Simulation summary

Ge2Sb2Se2TeS2 in Cm; GGA-PBE (remark: doubtful: the cell and its end members may not have kept one structure); energy of mixing from Ge2Sb2Se2Te3 and Ge2Sb2Se2S3 in the Cm structure: 13.87 meV/atom